compound & space group & case & measured & functional & remark & formation energy [eV per atom] \\
\hline
AlGaP$_{2}$ & P3m1 & P3m1 order with 38% unlike pairs & - & PET-OMat-S (machine-learned potential) & - & -0.5 \\
Ni$_{2}$V$_{3}$Si & Fd-3m & - & - & DFT (PBE) & - & -0.3 \\
Cu$_{2}$Ni$_{2}$Ir & I4/mmm & - & - & PET-OMat-S (machine-learned potential) & - & 0.1 \\
W$_{3}$NbTa$_{4}$C$_{4}$ & Pm & - & - & DFT (PBEsol) & - & -0.4 \\
rocksalt SnS & - & - & SnS (Pnma): formation enthalpy = -100 kJ/mol, or -0.518 eV/atom (298 K) & DFT-LDA & - & -0.5 \\
Al2B2N3As & P3m1 & - & - & SevenNet-0 (machine-learned potential) & doubtful: it includes the strain energy of another functional's geometry & -0.2 \\
GeSb$_{2}$Te$_{4}$ & I-4m2 & - & GeSb2Te4 (phase not stated): formation enthalpy = -92 kJ/mol & DFT-LDA & - & 0.0 \\
Ti6GaSb & P-6m2 & - & - & r2SCAN meta-GGA & - & -0.4 \\